Simulation summary

When Ca₂Ga₃Ge in Cm is calculated with r2SCAN meta-GGA, the λ at the reflectance dip is 580 nm and the reflectance R(λ_dip) is 49 %.

When FeNi₂S₄ in Fd3̄m is calculated with r2SCAN meta-GGA, the ε′(633 nm) is 7.3 and the ε_2 at 633 nm is 18.

When CaYNi in Cmcm is calculated with r2SCAN meta-GGA, the average QTAIM charge of Ca is 1.01 e, the average QTAIM charge of Y is 0.60 e and the average QTAIM charge of Ni is -1.62 e.

When Li₂NbS₃ in P1̄ is calculated with r2SCAN shifted to the HSE06 gap, the refractive index at 589 nm for light polarized at 27° to b is 2.60, the refractive index (589 nm, 31° from c) is 2.81 and the refractive index (589 nm, 59° from c) is 3.29.